Q: What does DFT-PBEsol give for Al$_3$GaAs$_2$PSb in Pm (+1% (001) biaxial strain)?
A: The lowest zone-center optical phonon frequency (negative if imaginary) is 51.79 cm-1.

Q: What does DFT-r2SCAN give for alpha-VBiPbO$_5$?
A: The volume per atom is 16 Å3/atom.

Q: What does DFT-HSE06 give for AgTiZr in P4/mmm?
A: The mean density of states in a window of roughly ±0.2 eV centred on E$_F$ is 0.382 states/eV per atom, the G$_{VRH}$ is 50.56 GPa, the VRH-averaged elastic modulus E is 131.7 GPa, the stiffness matrix element C11 is 186.5 GPa, the stiffness matrix element C12 is 50.63 GPa and the stiffness matrix element C13 is 96.76 GPa.

Task: estimate the DFT-r2SCAN result for Ba2SrNa in P4mm.
Answer: calculated energy gap 0.0 eV